Within r2SCAN with semicore states, an In atom (bonded to 5 O at 2.02 to 2.55 Å) in a-InGaZnO4 (defect-free, quenched sample 3) (remark: such values missed their lab check, which had only other elements; a learned potential made the glass) is found to have a ¹¹⁵In C_Q of -130 MHz.
A surface Si atom (bonded to H and 3 O; 1.4 Å below the adsorbate-free surface's top heavy atom) beside reacted SiHMe3 (split into C3H9Si (on O) and H (on Si)) on dried amorphous SiO2 substrate with exposed, strained silicon sites and 1.4 × 10¹⁴ free OH groups per cm² (coverage 0.69 per nm²) was studied in r2SCAN+rVV10 (remark: one small patch, and a learned potential made the glass; the surface is metastable, as it has a lower form; other products may be lower), where its Si-H bond distance equals 1.47 Å, its shortest Si–O bond equals 1.62 Å and its longest Si–O bond length equals 1.64 Å.